Computed values

With rev-vdW-DF2, we obtain for the band of the symmetric As-Cl stretch of Cl bonded to As (one mode per cell) at the reacting site after the step AsCl3(g) → AsCl2* + Cl* (at the two atoms of one dimer (bare Si and bare Si)) on Si(001)-(2×1):Cl surface (termination intact outside the sites involved) (in-plane cell area of 2.4 nm²) (remark: the product may have lower forms) a harmonic wavenumber of 380 cm-1.

With r2SCAN+rVV10, we obtain for the band of the wag of CH2 bonded to two C (one mode per cell) at the reacting site after the step O-H* + Si(nPr)Cl3 → O-Si(nPr)Cl2* + HCl on α-cristobalite SiO2(101) surface with 4.9 single silanol groups per nm² (in-plane cell area of 1.6 nm²) (remark: such values missed their lab check in r2SCAN+rVV10; the product may have lower forms) a harmonic wavenumber of 1362 cm-1.